Calculated properties

crystal, space group, case, functional, result, experiment
rhombohedral Mg3Au2Al7, R-3m, -, r²SCAN, nearest-neighbour Al–Al distance 2.64 Å; shortest Au–Al distance 2.64 Å; shortest Mg–Al distance 3.11 Å; shortest Mg–Au distance 3.16 Å, -
Ba2SrZn3, P4/mmm, -, r²SCAN, lightness (L*) 82; a* value -1; b* (CIELAB color) -4; chroma in the CIE L*a*b* colour space 4, -
BaNi2, P21/m, -, r2SCAN with spin–orbit coupling, magnetocrystalline anisotropy constant 0.31 MJ/m³; magnetocrystalline energy 0.079 meV per magnetic atom; spin magnetisation 0.16 T, -
monoclinic Mg8Pt2Sn, C2/m, -, r²SCAN, n(Pt 5d) per atom summed over filled states 9.5; centre of gravity of the occupied Pt 5d states with respect to the Fermi energy -3.47 eV; n(Sn 5s) per atom summed over filled states 1.8; centre of gravity of the occupied Sn 5s states with respect to the Fermi energy -7.58 eV; n(Sn 5p) per atom summed over filled states 4.4; centre of gravity of the occupied Sn 5p states with respect to the Fermi energy -2.60 eV, -
orthorhombic RbGe3P3, Pmc21, -, r2SCAN+rVV10, "hole effective mass along c 0.51 m_0; a-axis hole mass m_h,a 1.5 m_0; m*_h,b 3.2 m_0", -
tetragonal Ba2PdZn4Ge3, P-4m2, -, r²SCAN, n(Ge 4s) per atom summed over filled states 1.7; centre of gravity of the occupied Ge 4s states with respect to the Fermi energy -8.37 eV; n(Ge 4p) per atom summed over filled states 4.0; centre of gravity of the occupied Ge 4p states with respect to the Fermi energy -2.45 eV, -
tetragonal HfMoO4, I41/amd, -, r2SCAN+U, electron density-of-states effective mass 2.3 m_0; conduction band effective density of states N_c at room temperature 8.6e+19 cm⁻³; energy offset of the next same-spin conduction band 0.00 eV; separation between E_c↑ and E_c↓ 0.48 eV; hole effective mass 2.0 m_0; hole density-of-states effective mass 3.1 m_0, -
jeppeite (K2Ti6O13), -, -, r²SCAN, computed energy gap 3.29 eV, band gap = 3.5 eV (powder)
monoclinic NbOBr2, C2, -, r2SCAN+rVV10, bulk modulus 33 GPa, -
tetragonal Rb2AmCl6, I4/m, -, r2SCAN+rVV10, total magnetic moment per atom 0.00 μB per atom, -
orthorhombic ordered W0.5Mo0.5Te2, Cmm2, -, r2SCAN+rVV10, m_e* along b 0.65 m_0; electron effective mass along c 0.77 m_0; electron mass parallel to the a-axis 0.80 m_0, -
hexagonal Ca3PtAl3Sn2, P-62m, -, r²SCAN, mean imaginary part of the interband dielectric function from 800 to 2500 nm 19, -
monoclinic Ag2MgMnO4, P2/m, -, r2SCAN+U, elastic shear modulus 47.7 GPa; E-modulus 129 GPa; negative ratio of transverse to axial strain 0.35; density ρ 6.29 g cm⁻³; bulk modulus (K) 136 GPa; universal elastic anisotropy index 6.4, -
monoclinic La4Bi2SbN2, C2/m, 121Sb Mössbauer resonance, r2SCAN+rVV10, Sb isomer shift δ (vs. InSb) -0.67 mm/s; Sb quadrupole coupling constant -23.40 mm/s; antimony electric field gradient (V_zz) 53.4 ×10²¹ V/m²; η of the EFG at Sb 0.07, -
Na2CuSi4O10, P-1, -, HSE06, largest sphere-integrated Cu moment magnitude 0.78 μB, -
tetragonal MgPt9Sn2, P4/mmm, -, r²SCAN, mean imaginary part of the interband dielectric function from 800 to 2500 nm 30, -